r2SCAN + spin-orbit coupling gives triclinic C6H10N6O4 in P-1, No. 2 a valence spin splitting of 0.00 meV, a valence spin splitting coefficient α of 0.00 eV Å, a conduction spin splitting of 0.00 meV and a conduction spin splitting coefficient α of 0.00 eV Å.

r2SCAN + spin-orbit coupling predicts that Ba2MgSe3 in Pnma has a valence spin splitting of 0.00 meV, a valence spin splitting coefficient α of 0.00 eV Å, a conduction spin splitting of 0.00 meV and a conduction spin splitting coefficient α of 0.00 eV Å.

r2SCAN + spin-orbit coupling gives monoclinic BaSi7N10 in Pc, No. 7 a valence spin splitting of 0.00 meV and a conduction spin splitting of 0.00 meV.

r2SCAN + spin-orbit coupling predicts that monoclinic KAlGe2O6 in C2/c, No. 15 has a valence spin splitting of 0.00 meV, a valence spin splitting coefficient α of 0.00 eV Å, a conduction spin splitting of 0.00 meV and a conduction spin splitting coefficient α of 0.00 eV Å.

r2SCAN + spin-orbit coupling predicts that monoclinic Ba2SrAl2As4 in C2/m, No. 12 has a valence spin splitting of 0.00 meV, a valence spin splitting coefficient α of 0.00 eV Å, a conduction spin splitting of 0.00 meV and a conduction spin splitting coefficient α of 0.00 eV Å.

r2SCAN + spin-orbit coupling gives K2LiGeBr5 in Cmc21 a valence spin splitting of 0.00 meV and a conduction spin splitting of 0.00 meV.

r2SCAN + spin-orbit coupling predicts that orthorhombic Ca2VN3 in Cmce, No. 64 has a valence spin splitting of 0.00 meV, a valence spin splitting coefficient α of 0.00 eV Å, a conduction spin splitting of 0.00 meV and a conduction spin splitting coefficient α of 0.00 eV Å.

r2SCAN + spin-orbit coupling gives C18H18ClNOS in P-1 a valence spin splitting of 0.00 meV, a valence spin splitting coefficient α of 0.00 eV Å, a conduction spin splitting of 0.00 meV and a conduction spin splitting coefficient α of 0.00 eV Å.

r2SCAN + spin-orbit coupling predicts that CsNaB2Br8 in P-3 has a valence spin splitting of 0.00 meV, a valence spin splitting coefficient α of 0.00 eV Å, a conduction spin splitting of 0.00 meV and a conduction spin splitting coefficient α of 0.00 eV Å.

r2SCAN + spin-orbit coupling gives rhombohedral KCd2Zn2P3 in R-3m, No. 166 a valence spin splitting of 0.00 meV, a valence spin splitting coefficient α of 0.00 eV Å, a conduction spin splitting of 0.00 meV and a conduction spin splitting coefficient α of 0.00 eV Å.

r2SCAN + spin-orbit coupling gives cubic AgSbO3 in Fd-3m, No. 227 a valence spin splitting of 0.00 meV, a valence spin splitting coefficient α of 0.00 eV Å, a conduction spin splitting of 0.00 meV and a conduction spin splitting coefficient α of 0.00 eV Å.

r2SCAN + spin-orbit coupling gives rhombohedral MgHPO3·6H2O in R3, No. 146 a valence spin splitting of 0.00 meV and a conduction spin splitting of 0.00 meV.

r2SCAN + spin-orbit coupling predicts that rhombohedral K3B6O10Br in R3m, No. 160 has a valence spin splitting of 20 meV, a valence spin splitting coefficient α of 0.12 eV Å and a conduction spin splitting of 0.00 meV.

r2SCAN + spin-orbit coupling gives lead-tin yellow type I (Pb2SnO4) in P4_2/mbc, No. 135 a valence spin splitting of 0.00 meV, a valence spin splitting coefficient α of 0.00 eV Å, a conduction spin splitting of 0.00 meV and a conduction spin splitting coefficient α of 0.00 eV Å.

r2SCAN + spin-orbit coupling gives SbO(PO4) in C2/c a valence spin splitting of 0.00 meV, a valence spin splitting coefficient α of 0.00 eV Å, a conduction spin splitting of 0.00 meV and a conduction spin splitting coefficient α of 0.00 eV Å.

r2SCAN + spin-orbit coupling predicts that triclinic C8H20N6NiS2 in P-1, No. 2 has a valence spin splitting of 0.00 meV, a valence spin splitting coefficient α of 0.00 eV Å, a conduction spin splitting of 0.00 meV and a conduction spin splitting coefficient α of 0.00 eV Å.